DFT results

PBE gives OI-HfO2 (remark: doubtful: it includes the strain energy of another functional's geometry) a relative energy E_rel (reference: Pca21 structure) of -18.01 meV atom⁻¹.

SevenNet-0 (machine-learned potential) gives rutile-type ZrO2 (P4_2/mnm) a relative energy E_rel (reference: Pca21 structure) of 19.61 meV atom⁻¹.

GFN1-xTB (tight binding) predicts that ZrSe2 (P2_1/c) has a relative energy E_rel (reference: Pca21 structure) of -1.36 meV atom⁻¹.